According to r2SCAN, MnNi2Al3 (P4/mmm) has a computed band gap of 0.00 eV.

At the r2SCAN with HSE06 band edges level, vanadium replacing platinum in BaPt2S3 (P41212) (growth conditions giving the lowest defect formation energy) (remark: further charges may be stable) shows a formation energy with Fermi level at valence band top (charge +3) of 0.91 eV, a formation energy with Fermi level at valence band top (charge +2) of 0.65 eV, a formation energy with Fermi level at valence band top (charge +1) of 0.92 eV, a formation energy with Fermi level at valence band top (charge 0) of 1.59 eV and a formation energy with Fermi level at valence band top (charge -1) of 3.43 eV.

At the r2SCAN+rVV10 with HSE06 band edges level, Cr_Ga in Sr2GaSiP (P21/m) (growth conditions giving the lowest defect formation energy) shows a formation energy with Fermi level at valence band top (charge +2) of 1.95 eV, a formation energy with Fermi level at valence band top (charge +1) of 1.50 eV, a formation energy with Fermi level at valence band top (charge 0) of 1.28 eV and a formation energy with Fermi level at valence band top (charge -1) of 1.69 eV.

At the r2SCAN level, Heusler ScNi2Sn (111) (top layer a half layer of Sc, then Ni) shows a tensile surface stress averaged over directions of 2.3 N/m.